Q: What does r²SCAN + spin-orbit coupling give for monoclinic Pb6In10S21 (space group C2/m, #12)?
A: The valence-band spin-splitting energy is 0.00 meV, the valence-band linear Rashba/Dresselhaus spin-splitting coefficient is 0.00 eV Å, the SOC-induced conduction-band spin splitting is 0.00 meV and the linear spin-splitting coefficient of the conduction band is 0.00 eV Å.

Task: estimate the r²SCAN+rVV10 result for monoclinic (NH4)2PdCl6 (space group P21/c, #14).
Answer: bulk elastic modulus 20 GPa

Task: estimate the r²SCAN + spin-orbit coupling result for orthorhombic Sr2YGaS5 (space group Cmc21, #36).
Answer: r2SCAN band gap with spin-orbit coupling 2.22 eV

Task: estimate the r²SCAN+rVV10 result for rhombohedral NaGdSe2 (space group R-3m, #166).
Answer: avg. Bader charge (Na) 0.86 e, avg. Bader charge (Gd) 1.86 e and avg. Bader charge (Se) -1.36 e

Q: What does r²SCAN + spin-orbit coupling give for LiTlPbCl6 (space group P-31c)?
A: The valence-band spin-splitting energy is 0.00 meV, the valence-band linear Rashba/Dresselhaus spin-splitting coefficient is 0.00 eV Å, the SOC-induced conduction-band spin splitting is 0.00 meV and the linear spin-splitting coefficient of the conduction band is 0.00 eV Å.

Task: estimate the DFT (r2SCAN) result for tetragonal YMg3Rh4 (space group P4/mmm, #123).
Answer: product of resistivity and electron mean free path along the least favourable axis 10.4 ×10⁻¹⁶ Ω m²

Q: What does r²SCAN+rVV10 give for tetragonal Hg2GeSe4 (space group I-4, #82)?
A: The formation energy is -0.29 eV per atom.

Task: estimate the DFT (r2SCAN) result for Ti3Pd4Al2 (space group C2/m).
Answer: avg. Bader charge (Ti) 1.26 e, avg. Bader charge (Pd) -1.52 e and avg. Bader charge (Al) 1.16 e

Task: estimate the DFT (r2SCAN) result for AuBiAs (space group P3m1).
Answer: mean atomic volume 23.6 Å³/atom

Task: estimate the DFT (r2SCAN) result for perovskite PbRuO3 (space group Pnma).
Answer: electronic density of states N(EF) with SO coupling 0.28 per eV per atom

Q: What does hybrid DFT (HSE06) give for monoclinic Hg3PI3 (space group Pm, #6)?
A: The computed bandgap is 1.62 eV.

Task: estimate the DFT (r2SCAN) result for triclinic Ni2Pd5Au2 (space group P-1, #2).
Answer: avg. Bader charge (Ni) 0.41 e, avg. Bader charge (Pd) -0.08 e and avg. Bader charge (Au) -0.19 e

Task: estimate the DFT (r2SCAN) result for tetragonal Pt2AuIn (space group P4/mmm, #123).
Answer: bulk elastic modulus 191 GPa

Q: What does DFT (r2SCAN) give for Bi2ZnSnO6 (space group P21/c)?
A: The r2SCAN gap without SOC is 3.35 eV.

Q: What does DFT (r2SCAN) give for tetragonal Ca2Pd3ZnGa4 (space group P-4m2, #115)?
A: The product of resistivity and electron mean free path along the least favourable axis is 21.0 ×10⁻¹⁶ Ω m².

Q: What does DFT (r2SCAN) give for triclinic Cu6Zn2Ge (space group P-1, #2)?
A: The formation energy is -0.02 eV per atom.

Task: estimate the DFT (r2SCAN) result for rhombohedral Mg23Al30 (space group R-3, #148) (remark: metallic, and in good metals electrons carry most of the heat).
Answer: K/μ 3.03, longitudinal elastic wave velocity (vl) 6.28 km/s, S-wave velocity VS 3.01 km/s, mean acoustic wave velocity 3.38 km/s, Debye temperature (ΘD) 378 K and minimum phonon thermal conductivity 0.97 W m⁻¹ K⁻¹

Task: estimate the DFT (r2SCAN) result for monoclinic La3NiSn3 (space group C2/m, #12).
Answer: La 5d orbital occupancy per atom 2.2, centre of gravity of the occupied La 5d states with respect to the Fermi energy -1.85 eV, La 4f orbital occupancy per atom 0.1, centre of gravity of the occupied La 4f states with respect to the Fermi energy -1.40 eV, Ni 3d orbital occupancy per atom 8.9 and centre of gravity of the occupied Ni 3d states with respect to the Fermi energy -1.55 eV

Q: What does DFT (r2SCAN) give for monoclinic Ni4Cu2Zn3 (space group C2/m, #12)?
A: The volume-normalized absorption cross section of a small nanosphere in water (400–700 nm) is 19 μm²/μm³ and the volume-normalized absorption cross section of a small nanosphere in water (700–1350 nm) is 5.1 μm²/μm³.

Task: estimate the DFT (r2SCAN) result for tetragonal Sr(AsF6)2 (space group I-42d, #122).
Answer: ab-plane effective electron mass 1.2 m0 and electron m* (∥ c) 1.1 m0

Task: estimate the DFT (r2SCAN) result for orthorhombic Y2Si3 (space group Imm2, #44).
Answer: bare Drude plasma energy 2.53 eV, smallest principal Drude plasma energy ħω_p 1.90 eV, lowest plasmon energy ħω_pl 15.67 eV, solar absorptance of an opaque sample 49 %, luminous transmittance of a 10 nm thick film 25 % and spectral width of the indefinite-permittivity range 0.00 eV

Task: estimate the r²SCAN shifted to the HSE06 gap + spin-orbit coupling result for orthorhombic K2CdPb (space group Cmcm, #63).
Answer: computed excess of the optical onset over the energy gap 0.21 eV, direct absorption onset at α = 10 μm⁻¹ 1.18 eV, direct absorption coefficient at 589 nm 69 per μm and ideal solar cell efficiency η (thickness L = 0.5 μm, direct absorption) 6.2 %

Q: What does DFT (r2SCAN) give for orthorhombic V2Rh3Cu (space group Cmmm, #65)?
A: The mean atomic volume is 13.2 Å³/atom.

Task: estimate the r²SCAN+rVV10 result for rhombohedral La8P3OSe4 (space group R-3m, #166).
Answer: main component Vzz of the EFG tensor at P -0.47 ×10²¹ V/m², P-site field-gradient asymmetry parameter 0.48, main component Vzz of the EFG tensor at O 0.32 ×10²¹ V/m², O-site field-gradient asymmetry parameter 0.00, magnitude of e²qQ/h at the O site 0.196 MHz and highest nuclear quadrupole resonance frequency of oxygen 0.059 MHz

Task: estimate the DFT (r2SCAN) result for Zr6InAl (space group Pm-3).
Answer: formation energy -0.27 eV per atom

Task: estimate the r²SCAN + spin-orbit coupling result for cubic Sr6Si2NF (space group Fm-3m, #225).
Answer: valence-band ΔSO 0.025 eV, valence-band spin-splitting energy 0.00 meV, valence-band linear Rashba/Dresselhaus spin-splitting coefficient 0.00 eV Å, SOC-induced conduction-band spin splitting 0.00 meV and linear spin-splitting coefficient of the conduction band 0.00 eV Å

Q: What does r²SCAN+rVV10 give for La3AsS6 (space group Cmc21)?
A: The avg. Bader charge (La) is 1.94 e, the avg. Bader charge (As) is 0.90 e and the avg. Bader charge (S) is -1.12 e.

Task: estimate the DFT (r2SCAN) result for tetragonal BaCa2Al (space group P4/mmm, #123).
Answer: net spin moment 0.00 μB per atom

Q: What does DFT (r2SCAN) give for H-LaBO3 (space group P21/m, #11)?
A: The mean atoms-in-molecules (AIM) basin volume for La is 18.1 Å3, the mean atoms-in-molecules (AIM) basin volume for B is 1.7 Å3 and the mean atoms-in-molecules (AIM) basin volume for O is 14.9 Å3.

Task: estimate the DFT (r2SCAN) result for orthorhombic CaGa4S7 (space group Pmn21, #31).
Answer: modulus of rigidity (G) 17.4 GPa, Young's modulus E 41.6 GPa, lateral contraction ratio ν 0.20, D_calc 3.15 g/cm^3, bulk modulus 22.9 GPa and universal anisotropy factor AU 0.45

Q: What does DFT (r2SCAN) give for orthorhombic Y3Ga2Al7 (space group Cmmm, #65)?
A: The Al 3p orbital occupancy per atom is 2.1 and the centre of gravity of the occupied Al 3p states with respect to the Fermi energy is -3.27 eV.

Q: What does r²SCAN+U+rVV10 give for monoclinic TiNbI6 (space group C2/m, #12)?
A: The Ti 3d orbital occupancy per atom is 2.6, the mean energy of the filled titanium 3d states measured from the valence band edge is -2.57 eV, the Nb 4d orbital occupancy per atom is 4.0, the mean energy of the filled niobium 4d states measured from the valence band edge is -2.72 eV, the I 5p orbital occupancy per atom is 5.2 and the mean energy of the filled iodine 5p states measured from the valence band edge is -3.06 eV.